When BaV3S6Cl2 (space group P321) is calculated with HSE, the computed band-gap energy is 0.73 eV.
We ran r²SCAN on Ta2Nb3B4N3 (space group P-6m2) and found that its net spin moment is 0.00 μB per atom.
When Mg2CaSi2 (space group P4/mmm) (non-spin-polarized) is calculated with r²SCAN, the volume is 21.3 A^3/atom.
Experimentally, Al2O3 (phase not stated) has a density of 3.98 g/cm³ (single crystal, whisker). Experimentally, Al2O3 (sapphire, R-3c) has a band gap of 9.0 eV (300 K). When Rh2O3(II)-type Al2O3 is calculated with HSE, the computed Eg^dir is 7.57 eV, the theoretical density is 4.09 g/cm³ and the E_compound − E_competing phases is 101 meV per atom.
We ran r²SCAN on NiAu(CN)3 (space group P21/m) and found that its computed Eg^dir is 1.57 eV.
When IrYH6 (space group R-3m) is calculated with r²SCAN, the bulk modulus B0 is 85 GPa.
When UOI (space group P4/nmm) (compare: mixture) is calculated with RPBE, the V0 (RPBE) is 31.22 A^3/atom, the energy of formation E_f at the RPBE level is -1.939 eV atom⁻¹ and the largest atomic magnetic moment calculated with the RPBE functional is 2.25 Bohr magnetons.
We ran r²SCAN+rVV10 on HgTl2SiS4 (space group I-42m) and found that its volume is 24.2 A^3/atom.
When CsTl2F3 (space group P-3m1) is calculated with HSE, the computed Eg^dir is 4.22 eV and the theoretical density is 6.81 g/cm³.
We ran GGA-PBE on Cr2Cs3I9 (space group R3m) and found that its ΔHf is -0.93 eV atom⁻¹.
When FeK3BrF5 (space group P4/m) is calculated with HSE, the redshift of the HSE06 gap Eg upon FM alignment of the moments is 1.25 eV and the HSE06 energy gap of the FM spin configuration is 3.14 eV.
We ran r²SCAN+D3 on Na2(OH)2·H2O (space group Cm) and found that its volume is 8.5 A^3/atom.